Calculated properties

At the r2SCAN on HSE06 geometries level, the complex formed by a Si monovacancy and substitutional N on the C site in 4H-silicon carbide (4H polytype, charge -1, spin 1, on the hexagonal site of C and the quasi-cubic site of Si, about Cs symmetry, nucleus: Si with 4 C at 1.82 to 1.90 Å, 1.82 Å from the atom with the most spin, mean of 2 alike, the higher in isotropic coupling's size of 2 such) (remark: the isotropic part lacks core polarization) shows a ²⁹Si Fermi contact term of 13.9 MHz and an anisotropic ²⁹Si hyperfine constant b (A∥ = a + 2b) of -0.30 MHz.
According to r2SCAN+rVV10, tricarbonyl(trimethylenemethane)ruthenium adsorbed on a full inhibitor layer of acetic acid (bound by AcOH → C2H3O2* + ½ H2; 7.6 per nm²) on pristine Ru(0001) (1.57 nm² surface unit cell) (remark: not checked against measurements) has an energy of molecular adsorption, with negative values meaning bound of -0.39 eV.
According to r2SCAN+rVV10, a surface F atom (bonded to Si, and to Hf of the adsorbate; level with the adsorbate-free surface's top heavy atom) beside intact adsorbed HfCl4 on F-covered α-cristobalite SiO₂(101) (F coverage = 4.9 nm⁻²) (surface concentration Γ = 0.61 nm⁻²) has a d(F–Si) of 1.60 Å and a F–Hf bond length to the adsorbate of 2.56 Å.
At the DD-r2SCAN level, substitutional As on the N site in β-silicon nitride (space group P6₃/m) (N site type: 3 × Si at mean 1.74 Å, spin polarization 1 μB at q = -3 and 0 μB at q = -4) (remark: it has rearranged away from the named sites; one charge is never the lowest (negative U); an unsure charge correction; such values missed their lab check) shows a relaxation energy in charge state -3, from the equilibrium geometry of charge state -4 of 1.03 eV, a dimensionless Huang–Rhys coupling constant S for the defect relaxing in charge state -3 from its charge -4 geometry of 38, an effective vibrational energy ħΩ of the charge -3 state along the -3/-4 configuration coordinate of 23 meV, a relaxation energy in charge state -4, from the equilibrium geometry of charge state -3 of 1.05 eV, a dimensionless Huang–Rhys coupling constant S for the defect relaxing in charge state -4 from its charge -3 geometry of 34 and an effective vibrational energy ħΩ of the charge -4 state along the -3/-4 configuration coordinate of 26 meV.
According to rev-vdW-DF2 with HSE06 band edges, Ba on Zn's site in ZnInGaO4 (space group R3m) (with the pure elements as reservoirs) (remark: not checked against measurements) has a midgap formation energy of -0.55 eV and a favored charge state for the Fermi level at the gap center of 0.00 e.
At the LDA level, P21/c ZrO₂ with 3.12% of the cations replaced by Sr, charge-balanced by O vacancies at 1.56% site concentration (lattice-matched to the polar phase's (001) plane under -2% biaxial strain, own minimum-energy orientation, cation disorder from a single Zr₃₁SrO₆₃ SQS) (remark: not checked against measurements) shows a shortest pseudocubic lattice parameter of 4.921 Å, an intermediate pseudocubic lattice parameter of 5.118 Å and a longest pseudocubic lattice constant of 5.330 Å.
According to HSE06 on r2SCAN+rVV10 geometries, Sc-doped wurtzite AlN with Sc on 33.3% of cation sites ((0001) epitaxial film, +3% biaxial strain, alloy modeled by one Al₃₂Sc₁₆N₄₈ SQS, polarization reversal of 48 formula units along the lowest path found without constraints) (remark: not checked against measurements) has a barrier height for polarization switching of 38.5 meV per formula unit.
At the HISS + transition-state theory with r2SCAN prefactors level, amorphous indium zinc oxide (In:Zn = 1:5 in atomic ratio) with interstitial hydrogen (N = 150 atoms, sample 6) (remark: a learned potential made the glass; the activation energy is too high, to judge by measurements) shows a log10(D [cm²/s]) (q = +1, T = 100 °C) of -14.6, a log10(D [cm²/s]) (q = +1, T = 200 °C) of -12.0, a log10(D [cm²/s]) (q = +1, T = 300 °C) of -10.3 and a log10(D [cm²/s]) (q = +1, T = 400 °C) of -9.1.
At the r2SCAN-D4//ωB97X-D3(BJ) level, the gas-phase dissociative ionization e⁻ + GeCl3(OiPr) → GeCl2(OiPr)⁺ + Cl + 2 e⁻ (remark: not checked against measurements) shows a thermochemical threshold Eth(0 K) of 11.68 eV.
At the r2SCAN level, wurtzite Al0.75Sc0.25N with Y on 16.7% of the cation sites ((0001) film at -2% biaxial strain, one quasi-random Al28Sc12Y8N48 cell, single domain) (remark: the same calculation in r2SCAN+rVV10 missed its lab check) shows an effective thin-film piezoelectric coefficient d33,f (substrate-clamped, along the surface normal) of 8.38 pm/V.
At the PBE0-D3(BJ) on r2SCAN+rVV10 geometries level, one NO molecule in hybrid organosilica glass (SiCOH) with CH₂ substituted for one in four bridging oxygens (simulation cell Si₃₂C₁₆O₄₈H₃₂) (single-cell bottleneck in a ring containing 7 silicon and 7 oxygen atoms, center-to-nearest-atom distance 2.4 Å in the pristine glass, closest approach 2.57 Å between N and O) (remark: not checked against measurements; the glass is a bond-switching model; the search can miss sites where the gas takes an electron or reacts) shows an activation energy for permeation, from the gas phase to the top of the easiest path through the glass of 0.34 eV and a migration barrier from the lowest-energy site to the highest saddle point on the most favorable path through the glass of 0.58 eV.
According to PBE0-D3(BJ)//ωB97X-D3(BJ), the gas-phase ligand exchange MoO2Cl2 + SiH3N(CH3)2 → MoO2(N(CH3)2)Cl + SiH3Cl (remark: not checked against measurements) has an activation enthalpy at 298 K relative to the separated reactants on the singlet surface of 13.4 kJ/mol.
According to ωB97X-D3(BJ), the addition channel of the gas-phase MoOF₄ + SiH₄ reaction leading to MoH(SiH₃O)F₄ has a first reactant's Hirshfeld charge on molybdenum of 1.13 e, a reacting Si-H bond distance in reactant 2 of 1.48 Å, a Mayer bond order (MBO) of the reactive Si–H bond in the second reactant of 0.96 and a Hirshfeld charge on Si in the second reactant of 0.29 e.
According to rev-vdW-DF2//r2SCAN+rVV10, the reaction [C4H9S]* + Hf(OtBu)4 → OtBu* + [C4H9S]Hf(OtBu)3* (Hf(OtBu)4 = tetrakis(tert-butoxo)hafnium) at a full inhibitor layer of butanethiol (bound by BuSH → C4H9S* + ½ H2; 6.1 per nm²) on pristine Cu(111) (1.48 nm² surface unit cell) (remark: not checked against measurements; a product has no bond to the surface, and might desorb; a surface atom is drawn up, over an unknown barrier) has a ΔE_rxn (separated reactants → adsorbed products) of 2.03 eV and a reaction energy between isolated reactants and isolated products of 4.17 eV.
At the ωB97M-V/SMD//B3LYP-D4 level, the aqueous cleavage of the Si-O bond of Si(OSiH3)2F-OSiH3 (a cluster model of SiO2) by HF with HCl (3 further explicit waters, etchant at 1 mol/L, its parts already together, associative path) (remark: this method missed its lab check) shows a Gibbs energy change ΔG for forming the prereaction complex from the separated reactants at 25 °C of 24.6 kJ/mol, a Gibbs free energy of the first transition state (Si-F bond formation and H transfer) relative to the separated reactants at 25 °C of 60.0 kJ/mol, a Gibbs free energy of the first intermediate (adduct) relative to the separated reactants at 25 °C of 44.5 kJ/mol, a TS2 free energy referenced to the free reactants (H-transfer step, T = 25 °C) of 50.4 kJ/mol, a ΔG of the second intermediate vs. separated reactants (adduct, 25 °C) of 43.7 kJ/mol and a ΔG of the product complex vs. separated reactants (25 °C) of 27.0 kJ/mol.
At the r2SCAN+rVV10 level, the band of the Si-H stretch of SiH2 bonded to C and Cl (2 modes per cell) at the reacting site after the step SiH2Cl2(g) → SiH2Cl* + Cl* (at the two atoms of one dimer (bare Si and bare C)) on otherwise H-covered Si(001)-2×1 (2.4 nm² cell) (remark: the product may have lower forms) shows a harmonic freq. (intensity-weighted avg.) of 2177 cm-1, an anharmonic wavenumber ν̃_anh (Morse approximation) of 2098 cm-1 and a vibrational wavenumber in the harmonic approximation with hydrogen exchanged for deuterium of 1566 cm-1.